DFT-HSE06 run on Sr3Ca3As4P2 (space group P-62m), neutral P vacancy, 36-atom cell finished: calculated largest spacing between adjacent energy levels near the Fermi level = 0.397 eV, calculated HOMO-LUMO energy gap ΔE_HL = 0.397 eV, total spin magnetic moment of the cell = 1 Bohr magnetons, largest single-site spin moment (m_max) = 0.056 Bohr magnetons
BLYP run on La3In2Ga2 (space group C2/m), (001) surface, 7.8 Å film finished: electron work function = 2.32 eV
DFT-HSE06 run on orthorhombic CsCaBr3 (cesium calcium bromide) (space group Cmcm, No. 63), (100) surface plane, 8.6 Å film finished: calculated minimum vertical band gap = 4.546 eV
DFT-r2SCAN run on triclinic BiO2 (bismuth dioxide) (space group P-1, No. 2), substitutional Re impurity at the Bi site (6-fold site), 1 in 12 (remark: doubtful) finished: substitution energy = -3.69 eV
DFT-HSE06 run on MgCdZn4S6 (space group R3), Al substituting for Cd, 1 in 4 finished: calculated largest spacing between adjacent energy levels near the Fermi level = 3.144 eV, calculated HOMO-LUMO energy gap ΔE_HL = 0.000 eV
DFT-r2SCAN run on cubic MgIrCuAl (space group F-43m, No. 216) finished: lattice parameter a = 6.057 Å
HISS run on tetragonal YCo2Si2(100) surface (space group I4/mmm, No. 139), 7.7 Å film finished: DOS within ~0.2 eV of E_F = 0.412 states/eV per atom
DFT-r2SCAN run on orthorhombic Ta4Ga2C(100) surface (space group Pbam, No. 55), 10.8 Å film finished: calculated bandgap = 0.00 eV
DFT-HSE06 run on orthorhombic Ag3AsS4 (silver thioarsenate) (space group Pmn2_1, No. 31) finished: calculated HOMO-LUMO energy gap ΔE_HL = 1.602 eV
PBEsol+DMFT run on rhombohedral ScMn3Ni6Cu6 (space group R3, No. 146) finished: calculated bandgap = 0.00 eV
BLYP+D3(BJ) run on orthorhombic Ba2ZnAsSb (space group Cmc2_1, No. 36) (remark: doubtful: it includes the strain energy of another functional's geometry) finished: E_f = -1.01 eV/atom
DFT-PBEsol run on Zr2TiRh3 (space group Immm) finished: DOS within ~0.4 eV of E_F = 0.570 states/eV per atom
optB86b-vdW run on YPt2Al3 (space group P-3m1), Sn substituting for Al, 1 in 27 finished: DOS within ~0.4 eV of E_F = 0.380 states/eV per atom
DFT-r2SCAN run on monoclinic gallium oxide, substitutional Ni impurity at the Ga site (6-fold site), 25% Ni (remark: doubtful: the cells may differ in a second way, such as a distortion that only some of them made, so their differences needn't come from the stated change) finished: calculated largest spacing between adjacent energy levels near the Fermi level = 0.870 eV, calculated HOMO-LUMO energy gap ΔE_HL = 0.000 eV [experimental value: undoped Ga2O3 (β, C2/m): band gap = 4.8 eV (298 K)]
DFT-PBEsol run on orthorhombic perovskite CaCrO3(001) surface, 5.2 Å film (remark: not the ground state) finished: DOS within ~0.2 eV of E_F = 0.621 states/eV per atom, DOS spin polarization near E_F = 100 %, largest single-site spin moment (m_max) = 1.564 Bohr magnetons
HISS run on cubic Rb2ZrBr6(111) surface (space group Fm-3m, No. 225), 12.3 Å film finished: calculated bandgap = 4.56 eV
DFT-r2SCAN run on B20 manganese monosilicide(001) surface, 4.5 Å film finished: electron work function = 4.39 eV
HSEsol run on PtCu3Zn (space group C2/m) finished: calculated bandgap = 0.00 eV
DFT (LDA) run on cubic SrCu7O12 (space group Im-3, No. 204), substitutional C impurity at the O site, 1 in 24 (remark: doubtful: it includes the strain energy of another functional's geometry) finished: substitution energy = 3.40 eV
MS1 run on monoclinic NbWS3Se (space group P2_1/m, No. 11), 2D sheet, 1 layer finished: DOS within ~0.2 eV of E_F = 0.400 states/eV per atom
GW (G₀W₀@r2SCAN) run on Mo4S5Te3 (space group Pm), neutral S interstitial, 24-atom cell finished: calculated largest spacing between adjacent energy levels near the Fermi level = 0.707 eV, calculated HOMO-LUMO energy gap ΔE_HL = 0.707 eV
DFT-PBEsol run on hexagonal BaPd2Al9 (space group P6/mmm, No. 191), neutral Al on the Pd site, 24-atom cell finished: DOS within ~0.4 eV of E_F = 0.412 states/eV per atom
HSEsol run on monoclinic ZnMoO4 (zinc molybdate) (space group P2/c, No. 13), (001) surface plane, 9.7 Å film finished: calculated minimum vertical band gap = 4.743 eV [experimental value: bulk ZnMoO4 (wolframite, P2/c): band gap = 3.22 eV]
r2SCAN+rVV10 run on trigonal Co2Ni3Cu(0001) surface (space group P-3m1, No. 164), 12.1 Å film finished: net magnetic moment μ = 0.95 Bohr magnetons per atom
DFT-PBEsol run on Fe2Co3 (space group I4/mmm) finished: DOS within ~0.4 eV of E_F = 0.841 states/eV per atom, DOS spin polarization near E_F = -58.61 %, largest single-site spin moment (m_max) = 2.702 Bohr magnetons
optB86b-vdW run on tetragonal PdNi2Al3 (space group P4/mmm, No. 123) (remark: doubtful: it includes the strain energy of another functional's geometry) finished: E_f = -0.72 eV/atom
HSEsol run on LiH2N, neutral Li vacancy in a sheet, 48-atom cell (remark: doubtful: a hybrid seldom loses a moment, so this one has probably kept a false state from its start) finished: calculated largest spacing between adjacent energy levels near the Fermi level = 4.014 eV, calculated HOMO-LUMO energy gap ΔE_HL = 0.000 eV, total spin magnetic moment of the cell = 0.000 Bohr magnetons, largest single-site spin moment (m_max) = 0.000 Bohr magnetons
DFT-PBEsol run on Fe3Ge (space group Fm-3m), (110) surface, 4.0 Å film finished: net magnetic moment μ = 1.72 Bohr magnetons per atom
WC run on hexagonal UHg2(10-10) surface (space group P6/mmm, No. 191), 8.8 Å film finished: DOS within ~0.2 eV of E_F = 2.031 states/eV per atom, DOS spin polarization near E_F = 53.88 %, largest single-site spin moment (m_max) = 2.725 Bohr magnetons
DFT-r2SCAN run on rhombohedral Pd2AuSn4 (space group R-3m, No. 166), neutral Sn vacancy (6-fold site), 28-atom cell finished: DOS within ~0.4 eV of E_F = 0.360 states/eV per atom
mBEEF run on cubic GaAlGe(110) surface (space group F-43m, No. 216), 4.4 Å film (remark: doubtful: it includes the strain energy of another functional's geometry) finished: surface energy σ = 0.78 J/m^2
DFT-PBEsol run on Fe2Al (space group I41/amd), (110) surface, 3.8 Å film finished: DOS within ~0.2 eV of E_F = 0.817 states/eV per atom, largest single-site spin moment (m_max) = 2.555 Bohr magnetons